gaseous AsH2Br, name: bromoarsine by binary-encounter-Bethe (BEB) theory on G0W0 levels//ωB97X-D3(BJ) (remark: not checked against measurements) -> total electron-impact ionization cross section at 10 eV 0.00104 Å², total electron-impact ionization cross section at 12 eV 0.609 Å², total electron-impact ionization cross section at 15 eV 2.22 Å², total electron-impact ionization cross section at 20 eV 4.66 Å², total electron-impact ionization cross section at 30 eV 7.59 Å², total electron-impact ionization cross section at 50 eV 9.33 Å²
gaseous Se(SiMe3)F, name: fluoro(trimethylsilyl)selenium by binary-encounter-Bethe (BEB) theory on G0W0 levels//ωB97X-D3(BJ) (remark: not checked against measurements) -> total electron-impact ionization cross section at 10 eV 0.211 Å², total electron-impact ionization cross section at 12 eV 0.888 Å², total electron-impact ionization cross section at 15 eV 2.55 Å², total electron-impact ionization cross section at 20 eV 6.68 Å², total electron-impact ionization cross section at 30 eV 12.5 Å², total electron-impact ionization cross section at 50 eV 17.0 Å²
gaseous NiCl2(py), name: dichloro(pyridine)nickel by binary-encounter-Bethe (BEB) theory on Hartree-Fock orbitals with an ωB97M-V threshold (remark: not checked against measurements) -> total electron-impact ionization cross section at 10 eV 0.00620 Å²
gaseous GeClI, name: chloroiodogermylene by binary-encounter-Bethe (BEB) theory on G0W0 levels//ωB97X-D3(BJ) (remark: not checked against measurements) -> total electron-impact ionization cross section at 10 eV 0.0666 Å², total electron-impact ionization cross section at 12 eV 1.22 Å², total electron-impact ionization cross section at 15 eV 3.62 Å², total electron-impact ionization cross section at 20 eV 6.92 Å², total electron-impact ionization cross section at 30 eV 10.7 Å², total electron-impact ionization cross section at 50 eV 12.9 Å²
gaseous GeMe(OMe), name: methoxo(methyl)germanium by binary-encounter-Bethe (BEB) theory on G0W0 levels//ωB97X-D3(BJ) (remark: not checked against measurements) -> total electron-impact ionization cross section at 10 eV 0.269 Å², total electron-impact ionization cross section at 12 eV 0.847 Å², total electron-impact ionization cross section at 15 eV 2.08 Å², total electron-impact ionization cross section at 20 eV 4.77 Å², total electron-impact ionization cross section at 30 eV 8.50 Å², total electron-impact ionization cross section at 50 eV 11.4 Å²
gaseous Mo(NtBu)2Me2, name: bis(tert-butylimido)dimethylmolybdenum by binary-encounter-Bethe (BEB) theory on G0W0 levels//ωB97X-D3(BJ) (remark: not checked against measurements) -> total electron-impact ionization cross section at 10 eV 0.472 Å², total electron-impact ionization cross section at 12 eV 1.97 Å², total electron-impact ionization cross section at 15 eV 6.29 Å², total electron-impact ionization cross section at 20 eV 15.7 Å², total electron-impact ionization cross section at 30 eV 28.7 Å², total electron-impact ionization cross section at 50 eV 38.8 Å²